DFT results

1. Ag1 Cd1 (Pm-3m, no. 221), ε = +2.4% along [111], all other strain components zero: PET-OMAD-S (machine-learned potential) strain energy per atom 4.728 meV atom⁻¹, uniaxial stress (+ tensile, − compressive) 3.311 GPa
2. In1 Na1 O2 (R-3m, no. 166), biaxially strained by +2.4% in the (0001) plane: DFT-LDA strain energy per atom 11.90 meV atom⁻¹, average in-plane stress (σxx + σyy)/2 (tensile > 0) 6.368 GPa
3. ordered In0.5Al0.5N (P3m1, no. 156), (10-10) biaxial strain, ε∥ = -3.6%, ε⊥ = 0: CHGNet 0.3.0 (machine-learned potential) strain energy per atom 41.52 meV atom⁻¹, average in-plane stress (σxx + σyy)/2 (tensile > 0) -15.05 GPa
4. CaC2-I (I4/mmm), +1% uniaxial strain along [110]: PET-OMAD-S (machine-learned potential) strain energy per atom 0.504 meV atom⁻¹, uniaxial stress (+ tensile, − compressive) 1.004 GPa
5. rock salt PbSe (Fm-3m, no. 225), uniaxial strain ε = +1.5% along [001]: GGA-PBEsol strain energy per atom 2.485 meV atom⁻¹, uniaxial stress (+ tensile, − compressive) 1.869 GPa
6. GeSi3 (P3m1), +1.6% biaxial strain in the (0001) plane: GGA-PBEsol strain energy per atom 6.842 meV atom⁻¹, average in-plane stress (σxx + σyy)/2 (tensile > 0) 3.236 GPa
7. B1 N1 (F-43m, no. 216), ε = -3% along [110], all other strain components zero: PBE+D3(BJ) strain energy per atom 16.93 meV atom⁻¹, uniaxial stress (+ tensile, − compressive) -31.30 GPa
8. wurtzite ZnS, biaxially strained by +1.6% in the (0001) plane: GGA-PBE strain energy per atom 4.358 meV atom⁻¹, average in-plane stress (σxx + σyy)/2 (tensile > 0) 2.186 GPa
9. Au1 Ge1 La1 (P63mc, no. 186), biaxially strained by -1.5% in the (0001) plane: PET-MAD-S 1.6 (machine-learned potential) (remark: doubtful) strain energy per atom 5.827 meV atom⁻¹, average in-plane stress (σxx + σyy)/2 (tensile > 0) -2.696 GPa
10. Mg1 O1, (111) biaxial strain, ε∥ = +2%, ε⊥ = 0: PBE+D3(BJ) strain energy per atom 9.166 meV atom⁻¹, average in-plane stress (σxx + σyy)/2 (tensile > 0) 7.601 GPa
11. brucite MgH2O2 (P-3m1, no. 164), strained +3.6% in shear between [11-20] and [1-100]: PET-MAD-S 1.6+D3(BJ) (machine-learned potential) strain energy per atom 1.971 meV atom⁻¹, shear stress 2.296 GPa
12. B2NP (Amm2), -1.5% uniaxial strain along [100]: GFN1-xTB (tight binding) strain energy per atom 3.248 meV atom⁻¹, uniaxial stress (+ tensile, − compressive) -6.607 GPa
13. AlB2-type ZrB2 (P6/mmm, no. 191), (11-20) biaxial strain, ε∥ = -2.4%, ε⊥ = 0: PET-OMat-S (machine-learned potential) strain energy per atom 23.69 meV atom⁻¹, average in-plane stress (σxx + σyy)/2 (tensile > 0) -16.27 GPa
14. N1 Na1 O2 (Imm2, no. 44), strained +1.5% in shear between [010] and [100]: r²SCAN strain energy per atom 0.093 meV atom⁻¹, shear stress 0.137 GPa
15. cristobalite-type BAsO4 (I-4), +1.5% biaxial strain in the (001) plane, other dimensions held: MACE-MPA-0 (machine-learned potential) strain energy per atom 1.509 meV atom⁻¹, average in-plane stress (σxx + σyy)/2 (tensile > 0) 1.277 GPa
16. zinc blende BeTe, biaxially strained by -0.8% in the (001) plane: PBEsol+D3 strain energy per atom 0.978 meV atom⁻¹, average in-plane stress (σxx + σyy)/2 (tensile > 0) -0.865 GPa
17. Cd1 Te1, (111) biaxial strain, ε∥ = +2.25%, ε⊥ = 0: DFT-LDA strain energy per atom 9.900 meV atom⁻¹, average in-plane stress (σxx + σyy)/2 (tensile > 0) 2.168 GPa
18. stishovite (SiO2) (P42/mnm, no. 136), ε = -3.6% along [110], all other strain components zero: BKS (force field) strain energy per atom 25.10 meV atom⁻¹, uniaxial stress (+ tensile, − compressive) -30.96 GPa
19. Mg2 Sb2 Sr1 (P-3m1, no. 164), biaxially strained by -2% in the (0001) plane: GGA-PBEsol strain energy per atom 7.112 meV atom⁻¹, average in-plane stress (σxx + σyy)/2 (tensile > 0) -1.960 GPa
20. ordered Ge0.75Si0.25 (P3m1, no. 156), (0001) biaxial strain, ε∥ = -4.5%, ε⊥ = 0: PBE+D3(BJ) strain energy per atom 59.68 meV atom⁻¹, average in-plane stress (σxx + σyy)/2 (tensile > 0) -10.61 GPa
21. rock-salt CaS (Fm-3m), +1.6% biaxial strain in the (111) plane, other dimensions held: PET-OMat-S (machine-learned potential) strain energy per atom 4.683 meV atom⁻¹, average in-plane stress (σxx + σyy)/2 (tensile > 0) 1.942 GPa
22. ordered Ga0.5Al0.5As (P3m1, no. 156), uniaxial strain ε = +3.6% along [0001]: PET-OMAD-S (machine-learned potential) strain energy per atom 11.54 meV atom⁻¹, uniaxial stress (+ tensile, − compressive) 4.388 GPa
23. nickeline (NiAs) (P63/mmc, no. 194), biaxially strained by +2% in the (0001) plane: PET-OMat-S (machine-learned potential) strain energy per atom 6.684 meV atom⁻¹, average in-plane stress (σxx + σyy)/2 (tensile > 0) 3.466 GPa
24. T2-MgAl2C2, uniaxial strain ε = -3% along [11-20]: GGA-PBEsol strain energy per atom 8.625 meV atom⁻¹, uniaxial stress (+ tensile, − compressive) -8.186 GPa